DFT results

We ran DFT-PBEsol on Pt2Mo5W (P-4m2) (remark: without LO-TO splitting) and found that its highest phonon wavenumber at q = 0 (without LO–TO splitting) is 270 cm-1.
When LiLaSi3 (I4mm) is calculated with DFT-PBEsol (remark: without LO-TO splitting), the highest phonon wavenumber at q = 0 (without LO–TO splitting) is 499 cm-1.
We ran SevenNet-l3i5 (machine-learned potential) on CaCuS2 (P4/mmm) (remark: without LO-TO splitting) and found that its highest phonon wavenumber at q = 0 (without LO–TO splitting) is 256 cm-1.
When Ru2Nb (I4/mmm) is calculated with DFT-PBEsol (remark: without LO-TO splitting), the highest phonon wavenumber at q = 0 (without LO–TO splitting) is 234 cm-1.
When löllingite (FeAs2) (at p = 5 GPa) is calculated with DFT-PBEsol (remark: without LO-TO splitting), the highest phonon wavenumber at q = 0 (without LO–TO splitting) is 360 cm-1.
When antifluorite K2Te is calculated with DFT-PBEsol (remark: without LO-TO splitting), the highest phonon wavenumber at q = 0 (without LO–TO splitting) is 112 cm-1.
When Li2TlSb (Fm-3m) is calculated with DFT-PBEsol (remark: without LO-TO splitting), the highest phonon wavenumber at q = 0 (without LO–TO splitting) is 242 cm-1.
We ran DFT-PBEsol on LiBPbO4 (I-4) (keeping the LiBGeO4 lattice) (remark: without LO-TO splitting) and found that its highest phonon wavenumber at q = 0 (without LO–TO splitting) is 1009 cm-1.